Simulation summary

Formula & Case & Functional & Remark & Binding energy per atom against free atoms (positive if bound) [eV] \\
\hline
Nb_3 cluster on monolayer WSe2 & lowest-energy geometry found, no chemical reaction with the support & GGA-PBEsol & the same calculation in r2SCAN+rVV10 missed its lab check; the program warned about an electronic state; a cluster changed between flat and heaped in this method & 4.43 \\
Pt_3/1T-HfS2 (monolayer) & lowest-energy isomer located, incl. any surface reaction & rev-vdW-DF2 & the same calculation in r2SCAN+rVV10 missed its lab check; it reacts with the surface, and a lower structure may well be missing; the program warned about an electronic state & 4.84 \\